{"compound": "GaInS3", "space_group": "No. 36", "system": "(010) biaxial strain, ε = -1.5%", "method": "r2SCAN+D3(BJ)", "remark": "without LO-TO splitting", "highest-frequency Γ mode without LO–TO splitting [cm⁻¹]": 406}
{"compound": "MoNbB2", "space_group": "No. 26", "method": "r²SCAN", "mean atomic volume [Å³ per atom]": 10.9}
{"compound": "Ti3Ru2Ga", "space_group": "P4/mmm", "method": "MACE-MPA-0 (machine-learned potential)", "formation energy [eV atom⁻¹]": -0.62}
{"compound": "VNiSb", "space_group": "F-43m", "system": "at 2.5 GPa", "method": "HSE", "mean atomic volume [Å³ per atom]": 16.9}